{"compound": "clean W(110) surface", "system": "reaction MoO2Cl2 → MoO2Cl* + Cl* at a full inhibitor layer of (dimethylamino)trimethylsilane (bound by SiMe3(NMe2) → SiC5H14N* + ½ H2; 2.0 per nm²), 1.48 nm² surface unit cell, gas-phase pressure of 10 Pa", "method": "transition-state theory on optB88-vdW//r²SCAN+rVV10", "remark": "not checked against measurements; with estimated vibrations", "log10 of the backward rate constant (s⁻¹) at 400 °C": 11.5, "log10 γ (γ = reaction probability per collision) at 400 °C": 0.0}
{"compound": "(0001) surface of wurtzite CoO bearing 5.7 bridging OH groups per square nanometre, representing cobalt native oxide", "system": "reaction O-H* + HfCp(OMe)3 → O-Hf(C5H5)(OMe)2* + MeOH (HfCp(OMe)3 = (cyclopentadienyl)trimethoxohafnium), 1.40 nm² surface unit cell, gas-phase pressure of 10 Pa", "method": "transition-state theory on rev-vdW-DF2//r²SCAN+rVV10", "remark": "this method missed its lab check on sticking probabilities; this method nearly closes the oxide's gap", "log10 of the backward rate constant (s⁻¹) at 250 °C": 12.0, "log10 γ (γ = reaction probability per collision) at 250 °C": 0.0}
{"compound": "bare Mo(110)", "system": "reaction Mo(MeCp)(CO)2(NO) → O* + C8H7MoNO2* (Mo(MeCp)(CO)2(NO) = dicarbonyl(methylcyclopentadienyl)(nitrosyl)molybdenum) at a full inhibitor layer of bis(dimethylamino)dimethylsilane (bound by SiMe2(NMe2)2 → SiC6H17N2* + ½ H2; 2.0 per nm²), less one molecule per cell,, 1.54 nm² cell, gas at 10 Pa", "method": "transition-state theory on rev-vdW-DF2//r²SCAN+rVV10", "remark": "not checked against measurements; from a constrained structure, not a true saddle; with estimated vibrations", "log10 of the backward rate constant (s⁻¹) at 250 °C": -13.1, "log10 γ (γ = reaction probability per collision) at 250 °C": 0.0}
{"compound": "a-SiO2 slab with 4.1 surface OH per nm²", "system": "reaction O-H* + Mo(PhEt)2 → O-Mo(PhEt)(PhEt·H)* (Mo(PhEt)2 = bis(ethylbenzene)molybdenum) at a full inhibitor layer of trimethoxy(propyl)silane (bound by Si(nPr)(OMe)3 + H* → SiC5H13O2* + CH4O; 2.8 per nm²), less one molecule per cell,, 1.45 nm² surface unit cell, gas-phase pressure of 10 Pa", "method": "transition-state theory on optB88-vdW//r²SCAN+rVV10", "remark": "not checked against measurements; a spectator ligand has slipped on or left its metal; an unconfirmed saddle; one patch of a glass that a learned potential made; the slab has a lower form; with estimated vibrations", "log10 of the backward rate constant (s⁻¹) at 250 °C": 8.8}
{"compound": "a-HfO2 slab with 6.7 surface OH per nm²", "system": "reaction O-H* + Hf(NEtMe)4 → O-Hf(NEtMe)3* + HNEtMe (Hf(NEtMe)4 = tetrakis(ethylmethylamido)hafnium) at a full inhibitor layer of acetylacetone (enol) (bound by Hacac + OH* → C5H7O2* + H2O; 3.3 per nm²), less one molecule per cell,, 1.19 nm² surface unit cell, gas-phase pressure of 10 Pa", "method": "transition-state theory on rev-vdW-DF2//r²SCAN+rVV10", "remark": "not checked against measurements; one patch of a glass that a learned potential made; with estimated vibrations", "log10 of the backward rate constant (s⁻¹) at 250 °C": 13.0, "log10 γ (γ = reaction probability per collision) at 250 °C": -24.6}
{"compound": "a-Al2O3 slab with 7.2 surface OH per nm²", "system": "reaction O-H* + SiHCl3 → O-SiHCl2* + HCl, 1.11 nm² surface unit cell, gas-phase pressure of 10 Pa", "method": "transition-state theory on optB88-vdW//r²SCAN+rVV10", "remark": "r2SCAN+rVV10 missed its lab check on sticking probabilities; one patch of a glass that a learned potential made; other bonds change too; the slab has a lower form", "log10 of the backward rate constant (s⁻¹) at 250 °C": 5.1, "log10 γ (γ = reaction probability per collision) at 250 °C": 0.0}
{"compound": "clean Ru(0001) surface", "system": "reaction Ru(dmbd)(CO)3 → C9H9O3Ru* + H* (by C-H scission; Ru(dmbd)(CO)3 = tricarbonyl(2,3-dimethylbutadiene)ruthenium) at a full inhibitor layer of aniline (bound by aniline → C6H6N* + ½ H2; 1.9 per nm²), 1.57 nm² surface unit cell, gas-phase pressure of 10 Pa", "method": "transition-state theory on optB88-vdW//r²SCAN+rVV10", "remark": "not checked against measurements; an unconfirmed saddle; other bonds change too; with estimated vibrations", "log10 of the backward rate constant (s⁻¹) at 250 °C": 8.1, "log10 γ (γ = reaction probability per collision) at 250 °C": 0.0}
{"compound": "bare TiN(100) slab", "system": "reaction Ru(chd)(CO)3 → Ru(chd)(CO)2* + CO* (Ru(chd)(CO)3 = tricarbonyl(1,3-cyclohexadiene)ruthenium) at a full inhibitor layer of pyridine (bound by pyridine → C5H4N* + ½ H2; 4.5 per nm²), 1.78 nm² surface unit cell, gas-phase pressure of 10 Pa", "method": "transition-state theory on rev-vdW-DF2//r²SCAN+rVV10", "remark": "not checked against measurements; a higher saddle may lie on the way; from a constrained structure, not a true saddle; with estimated vibrations", "log10 of the backward rate constant (s⁻¹) at 250 °C": 5.4}
{"compound": "clean Cu(111) surface", "system": "reaction C3H7Cl2Si* + H2 → C3H8Cl2Si + H* at a full inhibitor layer of trichloro(propyl)silane (bound by Si(nPr)Cl3 → SiC3H7Cl2* + Cl*; 2.0 per nm²), 1.48 nm² surface unit cell, gas-phase pressure of 10 Pa", "method": "transition-state theory on r²SCAN+rVV10", "remark": "this method missed its lab check on layers' densities and losses", "log10 of the backward rate constant (s⁻¹) at 250 °C": 9.3, "Arrhenius-form activation energy for release of the gaseous product from the surface at 250 °C [eV]": 0.83, "lg(A/s⁻¹), desorption of the gaseous product, T = 250 °C": 17.0, "log10 of the rate coefficient for desorption of the gaseous product in s⁻¹ at 250 °C": 9.0, "log10 γ (γ = reaction probability per collision) at 250 °C": -7.5}
{"compound": "β-Si3N4(0001) surface terminated with 6.0 OH nm⁻² and 6.0 NH nm⁻²", "system": "reaction O-H* + Hf(NMe2)4 → O-Hf(NMe2)3* + HNMe2 (Hf(NMe2)4 = tetrakis(dimethylamido)hafnium), 1.50 nm² surface unit cell, gas-phase pressure of 10 Pa", "method": "transition-state theory on HSE06-D3(BJ)//r²SCAN+rVV10", "remark": "r2SCAN+rVV10 missed its lab check on sticking probabilities; a lower path may exist; the slab has a lower form", "log10 of the backward rate constant (s⁻¹) at 250 °C": 7.6, "log10 γ (γ = reaction probability per collision) at 250 °C": 0.0}
{"compound": "Cu2O(100) with 5.6 bridging OH per nm² (a model of copper's native oxide)", "system": "reaction O-H* + Hf(OiPr)4 → O-Hf(OiPr)3* + iPrOH (Hf(OiPr)4 = tetraisopropoxohafnium), 1.43 nm² cell, gas at 10 Pa", "method": "transition-state theory on r²SCAN+rVV10", "remark": "this method missed its lab check on sticking probabilities; crowded by its periodic images", "log10 of the backward rate constant (s⁻¹) at 250 °C": 10.8, "log10 γ (γ = reaction probability per collision) at 250 °C": 0.0}
{"compound": "hydroxylated m-ZrO2(-111) with 4.5 bridging OH/nm²", "system": "reaction O-H* + Hf(NO3)4 → O-Hf(NO3)3* + HNO3, 1.33 nm² surface unit cell, gas-phase pressure of 10 Pa", "method": "transition-state theory on HSE06-D3(BJ)//r²SCAN+rVV10", "remark": "r2SCAN+rVV10 missed its lab check on sticking probabilities; a higher saddle may lie on the way; a lower path may exist; the saddle may be that of another motion", "log10 of the backward rate constant (s⁻¹) at 250 °C": 11.9, "log10 γ (γ = reaction probability per collision) at 250 °C": 0.0}